According to HLE16, Li$_2$VGeO$_5$ (P4/nmm) has a max. atomic spin moment m$_s$ of 1.347 μB.

According to r²SCAN, Sr on the K site (SrK) in K$_2$CuNiF$_6$ (I4/mmm) (substitution level 1/6) has a max. atomic spin moment m$_s$ of 1.734 μB.

At the LDA level, Cs on the Ba site (Cs$_{Ba}$) (7-fold site) in Ba$_3$VO$_6$ (Cmc2$_1$) (x_Cs = 16.7%) shows a max. atomic spin moment m$_s$ of 0.695 μB.

At the HISS level, a neutral N vacancy (VN) (site 2 of 2) in Ca$_3$CrN$_3$ (Cmcm) (28-atom simulation cell) (remark: doubtful: differences from other cells or methods may come from unequal k-meshes, smearings or other settings) shows a max. atomic spin moment m$_s$ of 2.406 μB.

At the LDA level, Mn4GaGe3 (R3) (remark: doubtful: the pseudopotential, basis or grid may have caused an error) shows a max. atomic spin moment m$_s$ of 2.214 μB.

According to r²SCAN, MgMnCr4Se8 (I-4m2) has a max. atomic spin moment m$_s$ of 4.378 μB.

At the r²SCAN level, Si on the Al site (SiAl) (site 2 of 5) in Ga$_3$Al$_5$N$_7$P (P3m1) (substitution level 1/15) shows a max. atomic spin moment m$_s$ of 0.045 μB.

At the N12 level, Li2FeCoO4 (Imm2) shows a max. atomic spin moment m$_s$ of 0.930 μB.

According to r²SCAN, Ba2LaFeO6 (Fm-3m) (remark: not the ground state) has a max. atomic spin moment m$_s$ of 2.567 μB.

At the r²SCAN level, H$_6$Cu$_3$NiO$_6$Cl$_2$ (R$\bar{3}$m) shows a max. atomic spin moment m$_s$ of 1.699 μB.

At the r²SCAN level, Nb on the Hf site (NbHf) in MgSc$_2$HfO$_6$ (R3) (substitution level 1/4) (remark: doubtful: two programs disagree under PBEsol) shows a max. atomic spin moment m$_s$ of 0.621 μB.

At the GGA-PBEsol level, Fe$_2$Co$_5$Ni (I4/mmm) shows a max. atomic spin moment m$_s$ of 2.554 μB.

According to r²SCAN, vanadium on the Ti site in tetragonal PbTiO$_3$ (P4mm) (x_V = 25%) (remark: doubtful: differences from other cells or methods may come from unequal k-meshes, smearings or other settings) has a max. atomic spin moment m$_s$ of 0.755 μB.

At the r²SCAN level, a NpO$_2$(110) slab (Fm$\bar{3}$m) (9.4 Å thick film) shows a max. atomic spin moment m$_s$ of 3.044 μB.

At the r²SCAN level, a thortveitite-type Tm$_2$Si$_2$O$_7$(110) slab (5.3 Å thick film) (remark: not the ground state) shows a max. atomic spin moment m$_s$ of 1.914 μB.

At the BEEF-vdW level, FeGeOSe (Pca2$_1$) (remark: not the ground state) shows a max. atomic spin moment m$_s$ of 3.456 μB.